Calculated properties

Calculations on neutral antisite Zn on the Al sublattice in Ag3AlZn3 (No. 176) (28-atom cell) with DFT (PBEsol) (remark: doubtful) yield a mean density of states in a window of roughly ±0.4 eV centred on EF of 0.235 states/eV per atom.
With DFT-LDA, we obtain for an As atom occupying a S lattice site in CsFeLiS2 (No. 67) (1 in 12) (remark: doubtful: the moment doesn't fit the electron count, so bands are partly filled on this k-mesh) a calculated E_LUMO − E_HOMO of 0.000 eV.
With DFT (r2SCAN), we obtain for Ge5Si8Sn (No. 44) a unit-cell edge length a of 3.950 Å, a length of lattice vector b of 3.956 Å and a c of 39.27 Å.
Calculations on the (11-20) surface of AgAlSe2 (R-3m) (3.7 Å film) with TM yield a γ_surf of 0.2 J/m2.